Computed values

We ran hybrid DFT (HSE06) on diffusion of interstitial C in wurtzite AlN (charge state +2) and found that its migration barrier (within the (0 0 1) plane) is 1.40 eV.